Simulation summary

initially bare TiN(100), then modified (N replaced by O: 8.4 per nm²), recoil ejection of Ti from the surface, kick along the outward normal to the Ti atom, which has 2 Ti-N and 3 Ti-O bonds to the surface and lies 0.36 Å below the highest atom, 0.71 nm² cell at 0 K, one trajectory after a recoil of 6.922 eV
functional: r²SCAN molecular dynamics
out-of-plane kinetic energy of the titanium atom at 10.02 fs: 6.07 eV
out-of-plane kinetic energy of the titanium atom at 21.41 fs: 4.88 eV
out-of-plane kinetic energy of the titanium atom at 34.43 fs: 3.45 eV
out-of-plane kinetic energy of the titanium atom at 47.39 fs: 2.41 eV
out-of-plane kinetic energy of the titanium atom at 67.04 fs: 1.52 eV
out-of-plane kinetic energy of the titanium atom at 86.69 fs: 1.11 eV

slab model of the monoclinic Hf₀.₅Zr₀.₅O₂ (001) surface (P21/c, free-standing, 2 cation layers), alternating Hf and Zr planes, 2 H₂O adsorbed per 27 Å² cell on each surface
functional: r²SCAN+rVV10
remark: not checked against measurements; sensitive to the arrangement of H
mean bond distance of OH bridging 2 cations on the side with the higher vacuum level: 2.19 angstrom
average Bader charge of OH bonded to 2 cations on the surface with the higher vacuum level: -0.70 e
mean bond distance of H₂O attached to 1 cation on the side with the higher vacuum level: 2.37 angstrom
mean q_Bader of H₂O bound to 1 cation (face with higher E_vac): 0.01 e

nitrided SiO2 on Si(001), Si dangling bond (backed by three Si, a model of the Pb1 centre) near the interface, 0.6 Å into the Si from interface 2
functional: HSE06
remark: one site in one model
M_tot (spin) for charge state +1: 0.00 μ_B
shortest bond distance from the Si atom, to a neighboring Si, charge state +1: 2.279 angstrom
partial charge of the silicon atom from intrinsic atomic orbitals, charge state +1: 0.16 e

dication [Hg(NH₃)₅]²⁺ in water, trigonal bipyramidal, S = 0
functional: B3LYP-D4/C-PCM with no outer waters
max. harmonic vib. freq.: 3585 cm-1

diamond cubic silicon (Fd3̄m), complex formed by a substitutional Ge atom and Fe at an interstitial site, spin-3/2 center with charge +1, near-Cs symmetry
functional: HSE06
total spin population on the Fe atoms: 2.77 electrons
total spin population on the Ge atoms: -0.02 electrons
total spin population on the Si atoms: 0.24 electrons

single Mo-for-Co substitution 2.1 Å under the mixed Al–Co termination of CoAl(110)
functional: rev-vdW-DF2
h_Mo above the clean-surface top atomic plane: -1.68 angstrom
Mo displacement from the ideal lattice site: 0.46 angstrom
d_min(Mo–Co): 2.38 angstrom
d_min(Mo–Al): 2.61 angstrom
Bader net atomic charge Q(Mo): -0.75 e
largest shift in a host atom's position: 0.47 angstrom

SiH₂Cl₂ adsorbed on α-cristobalite SiO₂(101) with 2.4 –OSi(CH3)3 and 2.4 –OH per nm², intact molecule, surface coverage 0.61 nm^-2
functional: r²SCAN+rVV10
remark: distant slab atoms move, so it may depend on the cell's size; one of several forms of this termination
closest nonbonded contact between adsorbate Si and surface O: 2.98 angstrom
largest Si-Cl bond length change upon adsorption: 0.032 angstrom
largest Si-H bond length change upon adsorption: -0.012 angstrom

hydroxylated monoclinic ZrO₂(1̄11) with 4.5 bridging OH nm⁻², reaction O-H* + Ru(EtCp)(NC4H4) → O-Ru(NC4H4)* + EtCpH (Ru(EtCp)(NC4H4) = (ethylcyclopentadienyl)(pyrrolyl)ruthenium), lateral cell area: 1.33 nm²
functional: ωB97M-V//r²SCAN+rVV10
remark: r2SCAN+rVV10 missed its lab check on barriers; a higher saddle may lie on the way
reaction barrier from the adsorbed state: 2.64 eV
transition-state energy referenced to the reactants at infinite separation: 0.84 eV

single Cu adatom on one pseudomorphic layer of Ag grown on Pt(111)
functional: transition-state theory on PBEsol
remark: not checked against measurements; the added element's arrangement is assumed
per-path rate constant for hopping in the lowest-barrier direction at 25 °C: 6.9e+10 s⁻¹

dissociation of gas-phase BiF₄⁺ into BiF₃⁺ and F
functional: ωB97M-V//ωB97X-D3(BJ)
remark: not checked against measurements; unsure, as CCSD(T) disagrees
energy of dissociation at 0 K: 2.10 eV

Ti(OiPr)4 adsorbed on hydroxylated bixbyite Y2O3(111), with 3.1 bridging OH per nm², intact molecule, surface coverage 0.52 nm^-2
functional: r²SCAN+rVV10
shortest bond from adsorbate O to surface Y: 2.42 angstrom
shortest bond from adsorbate Ti to surface O: 1.90 angstrom
largest Ti-O bond length change upon adsorption: 0.130 angstrom
largest C-O bond length change upon adsorption: 0.022 angstrom

Si–Si bond cleavage in the silicon cluster model SiH₃-SiH₃ by HCl in water, 3 additional explicit water molecules, 1 M preassociated etchant, direct pathway without adduct formation
functional: ωB97M-V/C-PCM//B3LYP-D4
remark: this method missed its lab check
free energy of activation ΔG_act (25 °C, max. rise from reactants or any prior minimum): 140.2 kJ/mol
log10 of the pseudo-first-order Eyring rate constant per bond in s⁻¹ at 25 °C and 1 mol/L preassociated etchant: -11.8